DFT results

Task: estimate the r²SCAN result for the (21-30) face of wurtzite BAs.
Answer: surface energy γ 1.33 J/m2